Compound & Case & Theory & Remark & in-plane strain ε_a imposed through the basal lattice constant (tensile > 0) [%] & c-parameter misfit strain imposed on the film plane (+ tensile, − compressive) [%] \\
\hline
oxygen-deficient Sc-doped rutile TiO₂ (2 Ti-site Sc and 1 O vacancy in 8 f.u.) & coherent epitaxial (101) film on IrO₂, most stable of the arrangements tested, P1 structure & LDA & not checked against measurements; the film keeps a shear from its dopants' order & -3.40 & 3.85 \\
oxygen-deficient Al-doped rutile TiO₂ (2 Ti-site Al and 1 O vacancy in 8 f.u.) & lowest arrangement found, (110) film strained 50% of the way to the lattice of MoO2, space group Cm & r2SCAN+rVV10 & not checked against measurements; the film keeps a shear from its dopants' order & 3.47 & -2.93 \\
rutile TiO2 with 2 Al for Ti and 1 O vacancy in 8 formula units & lowest arrangement found, (101) film clamped to the lattice of IrO2, space group P1 & r2SCAN+rVV10 & not checked against measurements; the film keeps a shear from its dopants' order & -1.32 & 7.01 \\
rutile TiO2 with 2 Y for Ti and 1 O vacancy in 8 formula units & lowest arrangement found, (110) film clamped to the lattice of MoO2, space group C2 & LDA & not checked against measurements; the rutile cell is partly reconstructed; functionals give different space groups; for one orientation of the dopants; the film keeps a shear from its dopants' order & 2.52 & -11.03 \\